Q: What does TM give for BaCaAuP [F-43m]?
A: The calculated energy band gap is 0.54 eV.

Task: estimate the HSE06 result for LaSiZn [P-6m2] (+1% biaxial strain in the (0001) plane).
Answer: calculated energy band gap 0.00 eV

Q: What does PBEsol give for Ga3PSb2 [P3m1] (at 2 GPa)?
A: The calculated energy band gap is 0.00 eV.

Task: estimate the r2SCAN result for O18Se5Te3 [R3].
Answer: calculated energy band gap 1.90 eV

Q: What does r2SCAN give for CHfRu [P-62m]?
A: The calculated energy band gap is 0.00 eV.

Q: What does PBEsol give for Li2Pb2PSb [R3m]?
A: The calculated energy band gap is 0.00 eV.

Q: What does HSE06 give for Al6ScY2 [P6/mmm] (on the lattice of Y2ScGa6)?
A: The calculated energy band gap is 0.00 eV.

Task: estimate the r2SCAN+D3(BJ) result for GeRu2Zr [P4/mmm].
Answer: calculated energy band gap 0.00 eV

Q: What does PBEsol give for Ga2InN4Sc [R-3m] (+2.4% biaxial strain in the (0001) plane)?
A: The calculated energy band gap is 1.17 eV.

Task: estimate the HSE06 result for GaO2ScSe [P4mm].
Answer: calculated energy band gap 2.14 eV

Q: What does revPBE0 give for Al3InP2Sb2 [C2]?
A: The calculated energy band gap is 2.49 eV.

Task: estimate the PBE0 result for baddeleyite-type TiO2 [P21/c].
Answer: calculated energy band gap 4.59 eV
Experiment gives TiO2 (phase not stated) a band gap of 3.01 eV.

Task: estimate the HSE06 result for Ga2O3 [Pbcn] (-1% biaxial strain in the (100) plane).
Answer: calculated energy band gap 4.41 eV
Experimentally, unstrained Ga2O3 (β, C2/m) has a band gap of 4.6 eV.

Task: estimate the LDA result for Co4Al4SiGe [C2/m].
Answer: calculated energy band gap 0.00 eV

Task: estimate the r2SCAN result for PbFCl-type BrFSr.
Answer: calculated energy band gap 5.83 eV

Task: estimate the LDA result for Pb4GeSn3 [Cmm2] (+3.6% uniaxial strain along [001]).
Answer: calculated energy band gap 0.00 eV